Calculated properties

HgSb₁₃Se₇Te₁₄ (space group No. 146)
functional: rVV10
lattice parameter along the a axis: 11.33 Å
c-axis length: 30.16 Å